Computed values

Cs4Na2Li2TeSe3 (No. 42)
functional: DFT-LDA
average volume per atom: 30.4 Å³/atom

LiCrCoIO6 (No. 146)
functional: DFT (PBEsol)
average volume per atom: 10.0 Å³/atom

Ti2VSi2Ge (No. 65)
functional: DFT-LDA
near-Fermi-level density of states (DOS, window half-width ≈ 0.2 eV): 0.623 states/eV per atom

Cr (Im-3m), (311) surface, 6.4 Å film
functional: r2SCAN+rVV10
work function φ: 4.31 eV
experiment: Cr (Im-3m): work function 4.5 eV (approximate)

RhSeI (P21/m), sheet, 1 layer
functional: HSE06+D3
electron affinity (EA): 3.87 eV

InCrFBr2 (No. 123)
functional: r2SCAN meta-GGA
near-Fermi-level density of states (DOS, window half-width ≈ 0.4 eV): 0.140 states/eV per atom
DOS spin polarization near EF: 99.13 %
maximum site-projected spin moment: 3.285 μ_B

In4GaN5 (indium gallium nitride) (No. 44), (100) facet, 6.9 Å film
functional: DFT (PBEsol)
surface formation energy: 1.46 J/m^2

InAuNiSn (C2/m)
functional: DFT (PBEsol)
Debye temperature from elastic constants: 229.0 K

SrCa8Mg4 (C2/m), Ta substituting for Ca (14-fold site), 1 in 16
functional: HSE06 hybrid DFT
remark: doubtful: it includes the strain energy of another functional's geometry
substitution energy E_sub: 3.99 eV

MgHgZn2Te4 (magnesium mercury zinc telluride) (No. 156), neutral Zn on the Hg site (Zn_{Hg}), 32-atom cell
functional: r2SCAN meta-GGA
mean radial displacement of the defect's first coordination shell (positive outward): -0.140 angstrom
largest atomic shift in the host crystal: 0.170 angstrom

Pt5Al intermetallic (No. 123), (101) facet, 10.8 Å film
functional: r2SCAN meta-GGA
average nearest-neighbor distance: 2.573 angstrom
separation of the film's two opposite outermost atomic planes: 10.46 angstrom
minimum distance between any two atoms: 2.427 angstrom

TiCo4Au intermetallic (No. 216)
functional: r2SCAN meta-GGA
remark: doubtful
unit-cell parameter a: 6.729 angstrom

CaMgP2Se6 (No. 146)
functional: r2SCAN+rVV10
electron effective mass m*: 0.70 m0

Co2AuCu3Sn6 intermetallic (No. 149), (11-20) facet, 7.0 Å film
functional: DFT (PBEsol)
work function φ: 4.21 eV

InSiS3 (No. 162), sheet, 3 layers
functional: rev-vdW-DF2
electron affinity (EA): 5.02 eV

rhombohedral Mn5Al8, Ti incorporated on the Al sublattice (Ti_{Al}) (next to 8 Al and 3 Mn), 1 in 16
functional: r2SCAN meta-GGA
remark: doubtful
unit-cell parameter a: 12.79 angstrom
cell parameter along the c axis: 7.929 angstrom
avg. dopant–NN distance (11 neighbors): 2.780 angstrom
change in cell volume per atom: 1.348 %